Simulation summary

formula	space group	system	method	formation energy [eV]
tetragonal LiTi2O4	I41/amd	neutral lithium vacancy, supercell size: 28 atoms, reference: pure elements	DFT (PBEsol)	2.39
Rb2Ca2AsSb	P4mm	neutral Ca vacancy, under +1.5% of biaxial strain in the (001) plane, 24-atom cell, from the pure elements	SevenNet-0 (machine-learned potential)	2.34
monoclinic MgZn3O4	Cm	neutral zinc vacancy (site 1 of 3), -2.4% biaxial (11-20) strain, 32-atom supercell, elemental reference states	DFT (PBEsol)	5.54
orthorhombic InAlPSb	Pmm2	neutral antimony vacancy, supercell size: 32 atoms, reference: pure elements	PET-OMat-S (machine-learned potential)	1.67
cubic Ba2ZrSnO6	Fm-3m	neutral tin-on-zirconium antisite defect, supercell size: 40 atoms, reference: pure elements	DFT (r2SCAN)	5.88
rhombohedral Ni	R-3m	neutral nitrogen interstitial, +1.6% biaxial (111) strain, 27-atom supercell, elemental reference states	DFT (PBE)	0.82
rhombohedral Al2AsSb	R3m	neutral antimony-on-arsenic antisite defect, supercell size: 28 atoms, reference: pure elements	DFT (PBE)	0.52
monoclinic Pt8GeSi3	C2/m	neutral silicon vacancy (site 2 of 2), supercell size: 24 atoms, reference: pure elements	PET-OMat-S (machine-learned potential)	2.52